Compound, Symmetry, System, Method, Result
BeMn₁₅MgCa₇P₁₆, No. 1, -, DFT-r2SCAN, bulk elastic modulus 66 GPa
NbCrCoNiO₆, No. 146, -, r2SCAN+rVV10, average volume per atom 10.2 A^3/atom
La₂BC, No. 12, -, DFT-r2SCAN, bulk elastic modulus 34 GPa
Li₃SbSe₄, No. 31, Agᵢ center, r2SCAN+rVV10, change in cell volume induced by one extra silver atom 11.1 Å3; change in total magnetic moment of the cell on adding one Ag atom 0.00 Bohr magnetons
Be₂CaAs₂, No. 164, -, r2SCANh, average volume per atom 17.6 A^3/atom
Bi2P3N7, P-421m, -, DFT-r2SCAN, average volume per atom 12.2 A^3/atom
Ga₃₁Ho₁₆Sb, No. 8, (11-2) surface, DFT-r2SCAN, γ_surf 1.08 J/m²
Sc₃B₄Sb, No. 187, -, DFT-r2SCAN, bulk elastic modulus 145 GPa
Y3RuO7, C2221, -, DFT-r2SCAN, E_f -3.06 eV per atom
Bi₈Ag₇As₉, No. 6, -, r2SCAN+rVV10, E_f 0.01 eV per atom
Ni₂Li₂B, No. 71, -, DFT-r2SCAN, E_f -0.16 eV per atom
CuGaTeSe, Cc, -, r2SCAN+rVV10, E_f -0.42 eV per atom